Relaxed structures from a DFT study of these cases:
- the reaction Cu* + Cl* + Htfac(g) → Cu(tfac)* + HCl(g) (tfac = trifluoroacetylacetonate) at a top Cu atom (originally bonded to 3 Cl) on CuCl(110)
- the reaction Cu(tfac)* → Cu vacancy + Cu(tfac)(g) (tfac = trifluoroacetylacetonate) at a top Cu atom (originally bonded to 3 Cl) on CuCl(110)
- the reaction Cu* + Cl* → Cu vacancy + CuCl(g) at a top Cu atom (originally bonded to 3 Cl) on CuCl(110)
- the reaction Cu* + Cl* + Htfac(g) → Cu vacancy + Cu(tfac)(g) + HCl(g) (tfac = trifluoroacetylacetonate) at a top Cu atom (originally bonded to 3 Cl) on CuCl(110)
- the etch reaction CuCl(s) + Htfac(g) → Cu(tfac)(g) + HCl(g) (tfac = trifluoroacetylacetonate) of bulk CuCl (F-43m)
- a top Cu atom (originally bonded to 3 Cl) carrying 1 tfac (the surface has 1 Cl fewer; tfac = trifluoroacetylacetonate) on CuCl(110)

They can include metastable forms and reference structures, such as a clean host or a free molecule. Learned potentials proposed many of the starting structures, and made any amorphous part.

A slab (C5Cl39Cu40F3H4O2), relaxed in r2SCAN+rVV10 with the first 32 atoms held:
93
Lattice="13.0353 0 0 -4.3451 12.2898 0 0 0 27.5" pbc="T T F"
Cl 12.092 0.632 6
Cl 7.573 3.756 6.148
Cl -0.889 9.803 6.06
Cl 0.627 3.82 6.333
Cl 3.107 6.953 6.313
Cl 5.099 0.715 6.448
Cl 9.608 7.147 6.45
Cl 5.309 10.296 6.463
Cu 8.016 5.711 7.099
Cu 1.366 5.764 7.077
Cu 10.294 0.225 7.222
Cu 11.758 2.483 7.181
Cu 5.871 2.699 7.224
Cu 3.611 8.974 7.188
Cu -2.691 9.455 7.328
Cu -1.094 11.67 7.266
Cu 2.145 3.43 7.918
Cu 6.045 8.844 7.964
Cu 6.531 0.424 8.143
Cu -1.965 7.074 8.071
Cl 1.945 0.923 8.221
Cl 4.275 4.064 8.2
Cu 4.342 6.754 8.201
Cu 12.612 0.35 8.257
Cu 8.169 3.28 8.26
Cl 10.572 4.003 8.264
Cu -0.366 9.421 8.283
Cl 8.449 10.142 8.255
Cl 1.986 10.181 8.281
Cl 8.697 0.835 8.622
Cl 6.624 6.789 8.587
Cl 0.17 7.002 8.607
Cu 11.812 2.798 9.709
Cu 5.594 2.976 9.704
Cu 3.305 9.074 9.75
Cu -3.236 9.333 9.878
Cu -1.254 12.182 9.86
Cl 1.007 3.741 10.056
Cl 5.451 9.911 10.146
Cl 5.319 0.719 10.193
Cl 9.85 6.981 10.153
Cl 3.25 6.86 10.278
Cl 11.907 0.652 10.409
Cl 7.649 3.688 10.437
Cl -1.058 9.974 10.393
Cu 5.344 12.109 10.734
Cu 1.133 5.91 10.754
Cu 7.998 5.883 10.891
Cl 11.009 3.974 11.749
Cl 4.388 3.723 11.827
Cl 8.653 9.907 11.942
Cl 2.27 10.044 11.919
Cl 2.268 0.884 11.958
Cu 2.057 3.623 12.129
Cu 6.165 0.183 12.229
Cl 6.387 6.903 12.204
Cl -0.172 7.092 12.233
Cu 6.307 9.398 12.187
Cu 10.559 6.272 12.251
Cl 8.499 0.82 12.351
Cu 3.729 5.766 12.388
Cu 0.153 0.62 12.487
Cu 0.152 9.594 12.489
Cu 8.979 4.178 12.746
Cu 5.838 2.634 13.198
Cu 8.287 6.68 13.243
Cu 3.924 9.345 13.221
Cu -0.597 11.986 13.237
Cu 1.39 5.775 13.33
Cu 9.896 8.679 13.278
Cu 5.423 11.531 13.267
Cu 11.851 2.675 13.563
O 7.324 3.907 13.827
Cl 3.095 7.161 13.981
Cl 11.714 0.471 14.08
Cl 0.838 3.726 14.051
Cl -1.346 10.008 14.077
Cl 5.441 0.745 14.307
O 10.031 3.289 14.409
Cl 5.748 9.638 14.429
Cl 10.034 6.816 14.529
C 7.352 4.076 15.116
F 4.972 4.23 15.099
F 6.108 6.05 15.407
C 9.705 3.472 15.614
C 6.085 4.728 15.674
C 8.388 3.851 15.989
H 11.564 4.047 16.446
H 11.213 2.333 16.572
C 10.767 3.327 16.655
H 8.202 4.049 17.034
F 5.952 4.584 16.995
H 10.395 3.48 17.666

A slab (C5Cl39Cu40F3H4O2), relaxed in r2SCAN+rVV10 with the first 32 atoms held:
93
Lattice="13.0353 0 0 -4.3451 12.2898 0 0 0 27.5" pbc="T T F"
Cl 12.092 0.632 6
Cl 7.573 3.756 6.148
Cl -0.889 9.803 6.06
Cl 0.627 3.82 6.333
Cl 3.107 6.953 6.313
Cl 5.099 0.715 6.448
Cl 9.608 7.147 6.45
Cl 5.309 10.296 6.463
Cu 8.016 5.711 7.099
Cu 1.366 5.764 7.077
Cu 10.294 0.225 7.222
Cu 11.758 2.483 7.181
Cu 5.871 2.699 7.224
Cu 3.611 8.974 7.188
Cu -2.691 9.455 7.328
Cu -1.094 11.67 7.266
Cu 2.145 3.43 7.918
Cu 6.045 8.844 7.964
Cu 6.531 0.424 8.143
Cu -1.965 7.074 8.071
Cl 1.945 0.923 8.221
Cl 4.275 4.064 8.2
Cu 4.342 6.754 8.201
Cu 12.612 0.35 8.257
Cu 8.169 3.28 8.26
Cl 10.572 4.003 8.264
Cu -0.366 9.421 8.283
Cl 8.449 10.142 8.255
Cl 1.986 10.181 8.281
Cl 8.697 0.835 8.622
Cl 6.624 6.789 8.587
Cl 0.17 7.002 8.607
Cu 5.45 2.824 9.705
Cu 11.794 2.761 9.713
Cu 3.328 0.123 9.825
Cu 3.229 9.03 9.773
Cu -3.235 9.305 9.864
Cl 0.981 3.7 10.042
Cl 5.388 9.931 10.126
Cl 9.83 6.965 10.16
Cl 5.484 0.661 10.324
Cl 7.549 3.852 10.331
Cl 3.276 6.824 10.271
Cl 11.87 0.605 10.388
Cl -1.118 10.058 10.37
Cu 1.215 5.874 10.7
Cu 5.145 12.088 10.736
Cu 7.815 6.105 10.8
Cl 4.472 3.72 11.808
Cl 2.061 9.87 11.829
Cl 2.239 0.871 11.921
Cl 10.995 3.852 11.857
Cl 8.561 9.933 11.949
Cu 2.219 3.686 12.037
Cl -0.225 6.84 12.221
Cl 6.272 7.017 12.224
Cu 6.208 9.495 12.198
Cl 8.706 1.209 12.317
Cu 10.381 6.202 12.26
Cu 8.836 3.992 12.364
Cu 3.955 5.792 12.447
Cu -0.924 8.952 12.368
Cu 2.822 11.879 12.416
Cu 0.213 0.193 12.489
Cu 3.8 9.537 13.147
Cu -0.817 2.501 13.25
Cu 9.595 8.45 13.229
Cu 5.319 11.671 13.234
Cu 1.593 5.782 13.313
Cu 8.071 6.267 13.325
Cu 5.722 2.658 13.574
O 5.863 0.642 13.785
Cu -1.458 12.16 13.79
Cl 0.948 3.72 13.923
Cl 3.164 7.215 13.976
Cl 11.712 0.509 14.052
Cl 7.431 4.035 14.067
Cl -1.701 9.939 14.17
Cl 5.594 9.781 14.418
H 1.332 10.251 14.38
Cl 9.928 6.67 14.508
C 5.217 0.029 14.704
O 4.185 2.891 14.862
C 1.412 11 15.171
C 4.05 0.538 15.355
H 2.474 11.127 15.401
C 3.711 1.923 15.47
H 0.892 10.624 16.048
H -0.662 12.211 16.169
F 1.513 1.583 16.333
C 2.673 2.224 16.578
F 2.428 3.52 16.694
F 3.124 1.779 17.77

A slab (C5Cl39Cu40F3H4O2), relaxed in r2SCAN+rVV10 with the first 32 atoms held:
93
Lattice="13.0353 0 0 -4.3451 12.2898 0 0 0 27.5" pbc="T T F"
Cl 12.092 0.632 6
Cl 7.573 3.756 6.148
Cl -0.889 9.803 6.06
Cl 0.627 3.82 6.333
Cl 3.107 6.953 6.313
Cl 5.099 0.715 6.448
Cl 9.608 7.147 6.45
Cl 5.309 10.296 6.463
Cu 8.016 5.711 7.099
Cu 1.366 5.764 7.077
Cu 10.294 0.225 7.222
Cu 11.758 2.483 7.181
Cu 5.871 2.699 7.224
Cu 3.611 8.974 7.188
Cu -2.691 9.455 7.328
Cu -1.094 11.67 7.266
Cu 2.145 3.43 7.918
Cu 6.045 8.844 7.964
Cu 6.531 0.424 8.143
Cu -1.965 7.074 8.071
Cl 1.945 0.923 8.221
Cl 4.275 4.064 8.2
Cu 4.342 6.754 8.201
Cu 12.612 0.35 8.257
Cu 8.169 3.28 8.26
Cl 10.572 4.003 8.264
Cu -0.366 9.421 8.283
Cl 8.449 10.142 8.255
Cl 1.986 10.181 8.281
Cl 8.697 0.835 8.622
Cl 6.624 6.789 8.587
Cl 0.17 7.002 8.607
Cu 11.781 2.819 9.74
Cu 5.535 2.857 9.699
Cu 3.3 9.002 9.704
Cu -1.197 12.181 9.844
Cu -3.162 9.392 9.853
Cl 0.939 3.772 10.017
Cl 5.437 9.906 10.132
Cl 5.362 0.658 10.235
Cl 9.863 7.002 10.173
Cl 3.26 6.826 10.293
Cl 11.833 0.655 10.365
Cl 7.581 3.788 10.397
Cl -1.01 9.959 10.416
Cu 1.112 5.954 10.743
Cu 7.876 6.05 10.748
Cu 5.275 12.098 10.737
Cl 4.238 3.694 11.658
Cl 2.201 0.854 11.892
Cl 2.343 9.971 11.904
Cl 8.662 10.015 11.929
Cl 10.958 3.903 11.952
Cu 1.797 3.51 12.092
Cu 10.586 6.275 12.247
Cl 6.364 6.978 12.219
Cu 6.309 9.494 12.181
Cl 8.417 0.817 12.331
Cl -0.155 7.061 12.282
Cu 0.13 0.319 12.409
Cu 8.788 4.175 12.47
Cu 3.87 5.701 12.521
Cu 1.771 12.16 12.45
Cu 0.259 9.887 12.609
Cu 8.284 6.643 13.18
Cu 9.872 8.711 13.241
Cu -0.578 2.673 13.252
Cu 1.463 5.791 13.28
Cu 3.983 9.31 13.28
Cu 5.378 11.596 13.266
Cu -0.63 12.128 13.367
Cu 5.338 3.819 13.529
O 7.474 3.963 13.899
Cl 11.682 0.685 13.994
Cl 3.186 7.169 14.008
Cl -1.392 10.101 14.046
Cl 5.31 1.193 14.061
Cl 1.134 3.76 14.217
Cl 5.828 9.762 14.433
Cl 10.006 6.866 14.489
H 9.494 2.428 14.595
H 10.001 4.084 14.919
C 7.905 3.734 15.108
C 9.324 3.289 15.248
O 4.969 4.359 15.334
C 7.128 3.885 16.248
H 9.575 3.02 16.272
C 5.768 4.224 16.284
H 7.614 3.719 17.199
F 3.942 4.939 17.632
C 5.156 4.403 17.688
F 5.061 3.209 18.306
F 5.928 5.191 18.459

A slab (C5Cl39Cu40F3H4O2), relaxed in r2SCAN+rVV10 with the first 32 atoms held:
93
Lattice="13.0353 0 0 -4.3451 12.2898 0 0 0 27.5" pbc="T T F"
Cl 12.092 0.632 6
Cl 7.573 3.756 6.148
Cl -0.889 9.803 6.06
Cl 0.627 3.82 6.333
Cl 3.107 6.953 6.313
Cl 5.099 0.715 6.448
Cl 9.608 7.147 6.45
Cl 5.309 10.296 6.463
Cu 8.016 5.711 7.099
Cu 1.366 5.764 7.077
Cu 10.294 0.225 7.222
Cu 11.758 2.483 7.181
Cu 5.871 2.699 7.224
Cu 3.611 8.974 7.188
Cu -2.691 9.455 7.328
Cu -1.094 11.67 7.266
Cu 2.145 3.43 7.918
Cu 6.045 8.844 7.964
Cu 6.531 0.424 8.143
Cu -1.965 7.074 8.071
Cl 1.945 0.923 8.221
Cl 4.275 4.064 8.2
Cu 4.342 6.754 8.201
Cu 12.612 0.35 8.257
Cu 8.169 3.28 8.26
Cl 10.572 4.003 8.264
Cu -0.366 9.421 8.283
Cl 8.449 10.142 8.255
Cl 1.986 10.181 8.281
Cl 8.697 0.835 8.622
Cl 6.624 6.789 8.587
Cl 0.17 7.002 8.607
Cu 11.781 2.818 9.741
Cu 5.535 2.854 9.698
Cu 3.299 9.004 9.706
Cu -1.202 12.173 9.842
Cu -3.162 9.4 9.855
Cl 0.938 3.772 10.017
Cl 5.437 9.907 10.132
Cl 5.36 0.655 10.235
Cl 9.863 7.004 10.173
Cl 3.262 6.827 10.294
Cl 11.833 0.654 10.365
Cl 7.58 3.789 10.396
Cl -1.008 9.954 10.418
Cu 1.116 5.952 10.744
Cu 7.876 6.052 10.748
Cu 5.274 12.1 10.735
Cl 4.239 3.693 11.654
Cl 2.203 0.853 11.89
Cl 2.344 9.973 11.907
Cl 8.662 10.015 11.929
Cl 10.956 3.903 11.952
Cu 1.798 3.508 12.091
Cu 10.586 6.277 12.245
Cl 6.364 6.979 12.22
Cu 6.305 9.496 12.182
Cl 8.417 0.818 12.331
Cl -0.153 7.059 12.282
Cu 0.132 0.322 12.409
Cu 1.772 12.163 12.45
Cu 8.783 4.174 12.468
Cu 3.866 5.7 12.517
Cu 0.26 9.883 12.609
Cu 8.285 6.644 13.179
Cu 9.873 8.71 13.242
Cu -0.578 2.679 13.251
Cu 1.46 5.787 13.282
Cu 3.981 9.303 13.283
Cu 5.388 11.604 13.264
Cu -0.629 12.126 13.368
Cu 5.325 3.812 13.535
O 7.472 3.965 13.9
Cl 11.685 0.689 13.994
Cl 3.185 7.166 14.009
Cl -1.392 10.099 14.045
Cl 5.308 1.196 14.061
Cl 1.138 3.755 14.218
Cl 5.826 9.767 14.432
Cl 10.007 6.863 14.488
H 9.488 2.423 14.6
H 9.999 4.08 14.911
C 7.903 3.733 15.108
C 9.321 3.288 15.248
O 4.965 4.354 15.338
C 7.125 3.879 16.249
H 9.576 3.025 16.272
C 5.766 4.218 16.287
H 7.612 3.711 17.2
F 3.952 4.956 17.639
C 5.152 4.387 17.691
F 5.021 3.185 18.284
F 5.939 5.139 18.482
